Calculated properties

Compound  Space group  Method  Result
CuRhTe$_2$  P$\bar{3}$m1  DFT-r2SCAN  electrical resistivity of a square nanowire 8 nm wide at 300 K (r2SCAN) 58.3 micro-ohm cm
Sc$_3$TaN$_4$  Pm$\bar{3}$m  DFT-r2SCAN  electrical resistivity of a square nanowire 8 nm wide at 300 K (r2SCAN) 25.7 micro-ohm cm
Y$_2$Cu$_3$Al$_5$  P4mm  DFT-r2SCAN  electrical resistivity of a square nanowire 8 nm wide at 300 K (r2SCAN) 26.1 micro-ohm cm
Ti$_3$Ru$_2$OsP$_3$  Amm2  DFT-r2SCAN  electrical resistivity of a square nanowire 8 nm wide at 300 K (r2SCAN) 130.0 micro-ohm cm
NbBeB  P6$_3$/mmc  DFT-r2SCAN  electrical resistivity of a square nanowire 8 nm wide at 300 K (r2SCAN) 45.7 micro-ohm cm
Sc$_3$As$_2$S  Immm  DFT-r2SCAN  electrical resistivity of a square nanowire 8 nm wide at 300 K (r2SCAN) 29.5 micro-ohm cm
YNi$_4$As$_2$  P4$_2$/mnm  DFT-r2SCAN  electrical resistivity of a square nanowire 8 nm wide at 300 K (r2SCAN) 35.2 micro-ohm cm
SmNiH$_4$  Cmcm  DFT-r2SCAN  electrical resistivity of a square nanowire 8 nm wide at 300 K (r2SCAN) 52.8 micro-ohm cm
LiRh$_2$As  Fm$\bar{3}$m  DFT-r2SCAN  electrical resistivity of a square nanowire 8 nm wide at 300 K (r2SCAN) 54.3 micro-ohm cm
titanium zinc boride Ti4ZnB6  Cmmm  DFT-r2SCAN  electrical resistivity of a square nanowire 8 nm wide at 300 K (r2SCAN) 35.4 micro-ohm cm
Ti$_4$ReOs$_3$  Im$\bar{3}$m  DFT-r2SCAN  electrical resistivity of a square nanowire 8 nm wide at 300 K (r2SCAN) 23.9 micro-ohm cm
Li$_2$MgAl  F$\bar{4}$3m  DFT-r2SCAN  electrical resistivity of a square nanowire 8 nm wide at 300 K (r2SCAN) 21.3 micro-ohm cm; phonon-limited resistivity–density product at 300 K 11.6 μΩ cm g/cm³
LiMgZr4N6  Pmmm  DFT-r2SCAN  electrical resistivity of a square nanowire 8 nm wide at 300 K (r2SCAN) 51.6 micro-ohm cm
scandium monoxide  P6$_3$/mmc  DFT-r2SCAN  electrical resistivity of a square nanowire 8 nm wide at 300 K (r2SCAN) 36.4 micro-ohm cm
LiNiGe  P4/nmm  DFT-r2SCAN  electrical resistivity of a square nanowire 8 nm wide at 300 K (r2SCAN) 22.2 micro-ohm cm
Mg$_4$Zr$_3$N$_7$  R3  DFT-r2SCAN  electrical resistivity of a square nanowire 8 nm wide at 300 K (r2SCAN) 95.8 micro-ohm cm
Er$_2$Hg$_3$Ga  P3m1  DFT-r2SCAN  electrical resistivity of a square nanowire 8 nm wide at 300 K (r2SCAN) 95.5 micro-ohm cm
NaNiGa$_2$Al$_4$  P4/mmm  DFT-r2SCAN  electrical resistivity of a square nanowire 8 nm wide at 300 K (r2SCAN) 20.0 micro-ohm cm
Ta$_2$V$_3$Si  P6$_3$/mmc  DFT-r2SCAN  electrical resistivity of a square nanowire 8 nm wide at 300 K (r2SCAN) 58.4 micro-ohm cm
Hf$_2$AlC MAX phase  P6$_3$/mmc  DFT-r2SCAN  electrical resistivity of a square nanowire 8 nm wide at 300 K (r2SCAN) 21.9 micro-ohm cm
NaC$_6$  P6/mmm  DFT-r2SCAN  electrical resistivity of a square nanowire 8 nm wide at 300 K (r2SCAN) 13.5 micro-ohm cm
ZrNb$_2$C$_3$  P$\bar{3}$m1  DFT-r2SCAN  electrical resistivity of a square nanowire 8 nm wide at 300 K (r2SCAN) 56.9 micro-ohm cm
RbCu$_6$As$_2$  I4/mmm  DFT-r2SCAN  electrical resistivity of a square nanowire 8 nm wide at 300 K (r2SCAN) 24.5 micro-ohm cm
CaCoGa2Al4  P4/mmm  DFT-r2SCAN  electrical resistivity of a square nanowire 8 nm wide at 300 K (r2SCAN) 24.2 micro-ohm cm